Simulation summary

KBiTi₂O₆ (I4mm, tetragonal); r2SCAN+rVV10, at 0 K, by one route; spontaneous polarisation 108.8 μC/cm2